According to PBE, zircon-type ScPO4 (ε_biax = +2% in the (001) plane) has a lowest optical phonon at the zone centre (negative if imaginary) of 134.4 cm⁻¹, a mean electronic relative permittivity of 3.753, a long-wavelength refractive index (mean over directions) of 1.937 and a birefringence (extraordinary less ordinary index) of 0.180.